Calculations on a Ga atom (bonded to 4 O; 3.19 Å from the defect) at interstitial H (charge -1; as H on metal; nearest metals Zn at 1.6 Å, Ga at 1.8 Å, In at 3.1 Å, Ga at 3.2 Å and Ga at 3.2 Å) in a-InGaZnO (In:Ga:Zn = 1:2:1) with LAK on r2SCAN geometries (remark: such values missed their lab check; a learned potential made the glass; usually not the lowest form at this charge) yield a C_Q (e²qQ/h) of ⁷¹Ga of -9.5 MHz.